Computed values

When the insertion Ta(CH3)3Cl2(g) + GeH2(g) → Ta(GeH2CH3)(CH3)2Cl2(g) is calculated with ωB97X-D3(BJ), the d(Ta-C) for the reacting bond of reactant 1 is 2.14 Å, the Mayer's bond order for the reacting tantalum-carbon bond in the first-listed reactant is 1.10 and the q(Ta) (Hirshfeld, reactant 1) is 0.68 e.
We ran ωB97X-D3(BJ) on the homogeneous gas-phase protolytic reaction between Ta(CH3)Cl2I2 and HI producing TaCl2I3 and CH4 and found that its d(Ta-C) for the reacting bond of reactant 1 is 2.13 Å, its Mayer's bond order for the reacting tantalum-carbon bond in the first-listed reactant is 1.12, its q(Ta) (Hirshfeld, reactant 1) is 0.51 e, its H–I bond length (reacting bond, second reactant) is 1.61 Å and its Mayer bond order (MBO) of the reactive H–I bond in the second reactant is 0.99.
We ran ωB97X-D3(BJ) on the homogeneous gas-phase protolytic reaction between Ta(CH3O)(CH3)2Cl2 and CH3OH producing Ta(CH3O)2(CH3)Cl2 and CH4 and found that its d(Ta-C) for the reacting bond of reactant 1 is 2.15 Å, its Mayer's bond order for the reacting tantalum-carbon bond in the first-listed reactant is 1.08, its q(Ta) (Hirshfeld, reactant 1) is 0.69 e, its H–O bond length (reacting bond, second reactant) is 0.96 Å and its Mayer bond order (MBO) of the reactive H–O bond in the second reactant is 0.98.